Within HISS, a P dopant on a C site (P_C) in C₂SSiTi₄ (P-6m2) (1 in 8) is found to have a density of states within about 0.4 eV of the Fermi level of 0.285 states/eV per atom. A Sc dopant on a Ca site (Sc_Ca) in intermetallic Ca₂Pt₃CuGa₄ (P-4m2) (1 in 8) was studied in HSEsol, where its density of states within about 0.4 eV of the Fermi level equals 0.399 states/eV per atom. Within HSE06, a neutral S monovacancy (V_S) in Hf₄N₂SZn (P-6m2) (32-atom cell) is found to have a density of states within about 0.4 eV of the Fermi level of 0.274 states/eV per atom. The (0001) face of manganese platinum antimonide MnPt₃Sb₈ (R-3) (11.1 Å film) was studied in GAM (remark: not the ground state), where its net magnetic moment equals 0.3 μB per atom. The (11-20) face of CGeNbZr (P-3m1) (6.5 Å film) was studied in PBEsol, where its surface energy equals 2.4 J/m². Within LDA, a neutral Br self-interstitial (Brᵢ) in AcBr₂I (Cmcm) (24-atom cell, from the pure elements) (remark: doubtful: it includes the strain energy of another functional's geometry) is found to have a formation energy of 0.7 eV. Within HSE06, the (010) surface of La3Pt4Ge2 (C2/m) (6.5 Å film) is found to have a density of states within about 0.2 eV of the Fermi level of 0.640 states/eV per atom. the zirconium niobium silicide Zr₂NbSi₂ (P4/mbm) was studied in r²SCAN+D3(BJ)-ATM, where its density of states within about 0.4 eV of the Fermi level equals 0.457 states/eV per atom. The (010) face of intermetallic AgGa₄Al₃ (C2/m) (5.8 Å film) was studied in PBEsol (remark: doubtful: the cells may differ in a second way, such as a distortion that only some of them made, so their differences needn't come from the stated change), where its work function equals 4.3 eV. Within PBEsol, the (110) surface of antifluorite Li2S (Fm-3m) (4.0 Å film) is found to have a surface energy of 0.5 J/m². Within HSEsol, the (100) face of ordered Mg₀.₄Cd₀.₂Zn₀.₄S (I-4m2) (7.8 Å film) is found to have a calculated smallest direct gap of 3.333 eV. Within r2SCAN, neutral interstitial Cu (Cuᵢ) in ruthenium gallium fluoride RuGaF₆ (R-3) (32-atom cell, from the pure elements) is found to have a formation energy of 2.2 eV. Within HSE06, intermetallic Sr₄CaZn (P4/mmm) is found to have a calculated band gap of 0.0 eV. Within LDA, a Pd dopant on an Au site (Pd_Au) in intermetallic CoAuSn₆ (R-3) (1 in 4) (remark: doubtful: it includes the strain energy of another functional's geometry) is found to have a substitution energy of -0.4 eV. Within PBEsol, an As dopant on an O site (As_O) (5-fold site) in cesium rhenium oxide Cs₃ReO₄ (Imm2) (25% As) is found to have a net spin moment of the cell of 1 μB. intermetallic PtCo₃Al₄ (Im-3m) was studied in PET-OMat-S (machine-learned potential), where its formation energy equals -0.7 eV per atom. A (11-20) film of intermetallic AgZnGa (about 9 Å thick, with Au for the outermost Ag) was studied in PBEsol (remark: doubtful), where its density of states within about 0.2 eV of the Fermi level equals 0.285 states/eV per atom. A Pt dopant on an In site (Pt_In) in intermetallic Pd₃In (Pm-3m) (25% Pt) was studied in PBEsol+DMFT, where its largest lasting moment of a d shell in the paramagnet equals 0.038 μB and its largest instantaneous moment of a d shell equals 0.683 μB. Within HSEsol, the (100) face of intermetallic BaMg₂AuAg (I4mm) (6.7 Å film) is found to have a calculated band gap of 0.0 eV. Within r2SCAN, the zirconium copper silicide Zr₃Cu₄Si₄ (C2/m) is found to have a density of states within about 0.4 eV of the Fermi level of 0.398 states/eV per atom. Within rev-vdW-DF2, neutral antisite Ti on the Nb sublattice (Ti_Nb) in hafnium titanium niobium nitride HfTi₄NbN₆ (P4mm) (48-atom cell, from the pure elements) (remark: doubtful: it includes the strain energy of another functional's geometry) is found to have a formation energy of -1.6 eV. The (101) face of intermetallic Mg₃Au₂In (P4/mmm) (12.5 Å film) was studied in PBEsol, where its surface energy equals 1.0 J/m². LaMn₂NSi (Cmcm) was studied in HSE06 (remark: not the ground state), where its calculated band gap equals 0.0 eV. Neutral antisite Si on the Ge sublattice (Si_Ge) (next to 2 C) in ordered Ge₁.₅Si₂.₅C₃ (Cm) (42-atom cell) was studied in r2SCAN, where its density of states within about 0.4 eV of the Fermi level equals 0.112 states/eV per atom.